Calculated properties

crystal & system & method & remark & result \\
\hline
H loss from adsorbed SiH$_{2}$I$_{2}$ to give SiHI$_{2}$* and H* on Co/Si-terminated CoSi(100) with 20.5 atoms/nm² of predeposited Co & lateral cell area: 1.17 nm² & r2SCAN+rVV10//rev-vdW-DF2 & not checked against measurements; the energy of spin polarization is rev-vdW-DF2's; an adsorbed state may be short-lived; it may split as it lands; the slab's lower magnetic state isn't used & reaction energy E$_{rxn}$, non-interacting separate adsorbates -2.00 eV \\
otherwise clean InP(111)A-2×2 & reaction Cl* + H* → HCl(g) (recombinative desorption) at two bonded surface atoms (In-Cl and P-H), 1.80 nm² cell & r2SCAN+rVV10 & not checked against measurements & net reaction energy to the desorbed, separated products 1.46 eV; reaction energy with products still adsorbed 1.09 eV; desorption energy of the gaseous product 0.37 eV \\
α-Al$_{2}$O$_{3}$(0001), hydroxylated, 15.3 bridging OH groups/nm² & reaction O-AlEt2* + OH → O-AlEt(OH)* + Et (ligand's substitution by a radical; following O-H* + AlEt3 → O-AlEt2* + C2H6; the grafted Al is bonded to one O and one OH of the surface), lateral cell area of 1.37 nm² & RPBE//r2SCAN+rVV10 & not checked against measurements & overall reaction energy, from separated reactants to separated products -2.66 eV \\
α-cristobalite SiO$_{2}$(101) with single silanols (one OH per surface Si) at 4.9 per nm² & reaction O-Sb(NMe2)2* + H2O → O-Sb(NMe2)(OH)* + HNMe2 (co-reactant's ligand exchange; following O-H* + Sb(NMe2)3 → O-Sb(NMe2)2* + HNMe2; the grafted Sb is bonded to one O of the surface), lateral cell area of 1.63 nm² & r2SCAN+rVV10 & not checked against measurements; other bonds change too & overall reaction energy, from separated reactants to separated products -0.30 eV; energy change from separated reactants to products still adsorbed on the surface -0.75 eV; desorption energy of the gaseous product 0.45 eV \\
surface reaction Al(CH$_{2}$CHCH$_{2}$)(CH$_{3}$)_ads → Al(CH$_{3}$)_ads + CH$_{2}$CHCH$_{2}$_ads on NiAl(100), Al termination & - & rev-vdW-DF2 & this method puts whole depositions too far uphill & reaction energy E$_{rxn}$, non-interacting separate adsorbates -1.09 eV \\
Si$_{0.5}$Ge$_{0.5}$(001)-(2×1) at the Si in-plane lattice parameter (ε = −2.0%), otherwise clean & reaction SiHCl* → SiCl* + H* (decomposition of an adsorbed fragment; the group's H moves to a surface Si atom that is two bonds from its site) bridging the two atoms of one dimer (Si and Si), lateral cell area of 2.36 nm² & RPBE//r2SCAN+rVV10 & not checked against measurements; one random arrangement of the alloy & Δ$_{r}$E 0.18 eV \\
reaction iPr-amd* → CH3CH(CH3)NCCH3* + CH3CH(CH3)N* on Co/Si-terminated CoSi2(110) & iPr-amd: N,N'-diisopropylacetamidinate & rev-vdW-DF2 & not checked against measurements & reaction energy E$_{rxn}$, non-interacting separate adsorbates -1.03 eV \\
the reaction AlClI* → AlI* + Cl* on Al/Cu-terminated θ-CuAl2(101) & - & rev-vdW-DF2 & this method puts whole depositions too far uphill & reaction energy E$_{rxn}$, non-interacting separate adsorbates -0.02 eV \\
otherwise adsorbate-free GaN(10$\bar{1}$0) surface & reaction OH* + H* → O* + H2(g) (elimination from an adsorbed fragment; the group's H leaves with the other site's H, and its O atom bonds to that site) at two bonded surface atoms (Ga-OH and N-H), lateral cell area of 1.32 nm² & r2SCAN+rVV10 & not checked against measurements & net reaction energy to the desorbed, separated products 4.55 eV; reaction energy with products still adsorbed 4.35 eV; desorption energy of the gaseous product 0.19 eV \\
H-terminated Ge(111) & reaction GeCl4(g) + H* → GeCl3* + HCl(g) (exchange with a surface group; the two bonds swap partners) at a surface Ge atom, lateral cell area of 1.25 nm² & HSE06-D3(BJ)//r2SCAN+rVV10 & not checked against measurements & overall reaction energy, from separated reactants to separated products -0.67 eV \\
BH$_{3}$* → BH$_{2}$* + H* on Ir(111) precovered with 21.3 B/nm² & lateral cell area: 1.03 nm² & optB88-vdW//rev-vdW-DF2 & not checked against measurements; the surface itself rearranges; the layer rearranges into a higher form than its reference, and a lower one may exist; the search may have missed a lower arrangement of the layer & reaction energy E$_{rxn}$, non-interacting separate adsorbates -0.90 eV \\
Si(001)-(2×1) with no spectator adsorbates around the reaction site & reaction GeCl3* → GeCl2* + Cl* (decomposition of an adsorbed fragment; the group's Cl moves to a surface Si atom that is two bonds from its site, and its Ge atom bonds to a surface Si atom that is two bonds from its site) at the two atoms of one dimer (Si-GeCl3 and Si-Cl), lateral cell area of 2.36 nm² & r2SCAN+rVV10 & not checked against measurements; the path was followed in a higher electronic state; the surface rearranged as it relaxed & Δ$_{r}$E -1.12 eV \\
a-Si:H (10% H, H$_{12}$Si$_{108}$ cell) & reaction Si-H + H2S → Si-SH + H2 of one molecule with one Si-H bond, arithmetic mean across 3 typical bonds & r2SCAN+rVV10 & this method missed its lab check on reaction energies; a learned potential made the glass; some cells of the glass have a lower form & energy change on reaction (starting from the free gas and the empty glass, by-product lost to the gas phase, negative if energetically favoured) -0.12 eV \\
SiH$_{2}$I$_{2}$* → SiH$_{2}$I* + I* on Si-terminated IrSi(011) (b < a < c) with 7.6 Si nm⁻² preadsorbed & lateral cell area: 1.57 nm² & RPBE//rev-vdW-DF2 & not checked against measurements; the surface itself rearranges & reaction energy E$_{rxn}$, non-interacting separate adsorbates -0.96 eV \\
CH$_{3}$COH(ads) → CH$_{3}$CO(ads) + H(ads) on the Pt(111) surface & - & r2SCAN+rVV10//rev-vdW-DF2 & not checked against measurements & reaction energy E$_{rxn}$, non-interacting separate adsorbates -0.23 eV \\
bare (0001) surface of hexagonal La$_{2}$O$_{3}$ & etch step *OH + *OH → *O + H2O(g) (H2O forming from OH and a neighbouring OH; once the site has reacted with 2 HBr), 1.20 nm² slab model & r2SCAN+rVV10 & not checked against measurements; the initial surface may have a lower form & net energy change of the reaction ending in isolated products 1.60 eV \\
SiBrCl(ads) → SiBr(ads) + Cl(ads) on Si-terminated Mo$_{5}$Si$_{3}$(110) & - & rev-vdW-DF2 & not checked against measurements & reaction energy E$_{rxn}$, non-interacting separate adsorbates -0.35 eV \\
Ni(111) with 4.8×10¹⁴ Cl/cm² on its terrace & etch step *NiCl + *Cl → NiCl2(g) (the Ni is an adatom, and takes Cl from the terrace), A = 0.83 nm² per surface cell & RPBE//r2SCAN+rVV10 & not checked against measurements; another form of the site takes a further ligand with no barrier; the open-shell product is less sure & ΔE$_{r}$ for forming the separated products 1.02 eV \\
reaction Ti(CH3)(Cp)* → Ti(Cp)* + CH3* on Si/Ti-terminated Ti5Si3(0001) & - & rev-vdW-DF2 & this method puts whole depositions too far uphill; the program warned about an electronic state & reaction energy E$_{rxn}$, non-interacting separate adsorbates -0.81 eV \\
amorphous Al3O3N & reaction Al-N + H2 → Al-H + H-N of one molecule with one Al-N bond, at one 1.85 Å bond picked as typical, with the attacked Al bonded to 2 O and 2 N, and the leaving N to 4 Al at angles of 85°, 107° and 125° to the bond & rev-vdW-DF2 on r2SCAN+rVV10 geometries & the same calculation in r2SCAN+rVV10 missed its lab check on reaction energies; a learned potential made the glass; other bonds change too; the search is unsure in glasses with a metal; the attacked bond doesn't fully break & product-state energy with the free molecule plus empty glass as the zero of energy (negative = more stable) 1.97 eV \\
elementary step HCN* → CN* + H* on the Al/Cu-terminated η2-CuAl(001) surface, with cell axes ordered b < c < a & - & r2SCAN+rVV10//rev-vdW-DF2 & not checked against measurements & reaction energy E$_{rxn}$, non-interacting separate adsorbates -0.22 eV \\
bare bixbyite In2O3(111) & etch step *OH + *OH → *O + H2O(g) (H2O forming from OH and a neighbouring OH; once the site has reacted with 2 HBr), 1.78 nm² cell & RPBE//r2SCAN+rVV10 & not checked against measurements; the initial surface may have a lower form; the product is barely a minimum & ΔE$_{rxn}$ to the adsorbed (pre-desorption) products 1.31 eV \\
H-loss step CH$_{3}$CH$_{2}$CH$_{2}$CH$_{2}$* → CH$_{3}$CH$_{2}$CH$_{2}$CH* + H* on the ScSi(010) slab (Sc/Si-terminated, bulk cell edges c < a < b) & - & rev-vdW-DF2 & not checked against measurements & reaction energy E$_{rxn}$, non-interacting separate adsorbates 0.72 eV \\
reaction Ti(NH2)Cp2* → Ti(NH2)(Cp)* + (Cp)* on N/Ti-terminated TiN(100) & - & RPBE//rev-vdW-DF2 & this method puts whole depositions too far uphill & reaction energy E$_{rxn}$, non-interacting separate adsorbates -0.25 eV \\
reaction cyclo[C(CH3)(NCH3)N(CH3)SiH2]* → SiH2N(C(CH3)(NCH3))(CH3)* on Ni/Si-terminated NiSi(010) (axes b < a < c) & - & r2SCAN+rVV10//rev-vdW-DF2 & not checked against measurements; a bond is so stretched that an adsorbate may be little more than its pieces & reaction energy E$_{rxn}$, non-interacting separate adsorbates -1.07 eV \\
the reaction SiH3Cl* → SiH3* + Cl* on Si-terminated MnP-type RhSi(011) (axes b < a < c) precovered with 4.4 CH2CHCH2 per nm² & 1.58 nm² cell & RPBE//rev-vdW-DF2 & not checked against measurements; an adsorbed state may be short-lived; the layer rearranges into a higher form than its reference, and a lower one may exist & reaction energy E$_{rxn}$, non-interacting separate adsorbates 1.03 eV \\
the reaction SiF3N(CH3)2* → N(CH3)2* + SiF3* on Si-terminated ZrSi2(021) (axes c < a < b) & - & r2SCAN+rVV10//rev-vdW-DF2 & not checked against measurements & reaction energy E$_{rxn}$, non-interacting separate adsorbates -1.27 eV \\
otherwise clean InN(11-20) & reaction H* + H* → H2(g) (recombinative desorption) at two bonded surface atoms (In-H and N-H), 1.40 nm² cell & ωB97M-V//r2SCAN+rVV10 & not checked against measurements & net reaction energy to the desorbed, separated products 1.58 eV; reaction energy with products still adsorbed 1.42 eV; desorption energy of the gaseous product 0.16 eV \\
CH$_{2}$N* dissociation to HCN* + H* on the (110) face of Al-terminated D0₂₃ (ZrAl3-type) ZrAl$_{3}$ & - & rev-vdW-DF2 & not checked against measurements & reaction energy E$_{rxn}$, non-interacting separate adsorbates 0.66 eV \\
the reaction Ru(CH2CHCHCH2)(PhEt)* + O* → Ru(CH2CHCHCH)(PhEt)* + OH* on Ru(0001) & PhEt: ethylbenzene & RPBE//rev-vdW-DF2 & this method puts whole depositions too far uphill; a bond is so stretched that an adsorbate may be little more than its pieces & reaction energy E$_{rxn}$, non-interacting separate adsorbates -0.14 eV \\
conversion of surface-bound AlH(N(CH$_{3}$)$_{3}$) to surface-bound Al(N(CH$_{3}$)$_{3}$) plus one H adatom on the aluminum/ruthenium-terminated (110) face of RuAl & - & RPBE//rev-vdW-DF2 & this method puts whole depositions too far uphill & reaction energy E$_{rxn}$, non-interacting separate adsorbates 0.02 eV \\
clean GaAs(001) β2(2×4) & reaction CBr4(g) → CBr3* + Br* (dissociative adsorption) at the two atoms of one dimer (bare As and bare As), outermost-layer dimer, 2.55 nm² slab cell & ωB97M-V//r2SCAN+rVV10 & not checked against measurements & product energy referenced to the separated reactants -1.02 eV \\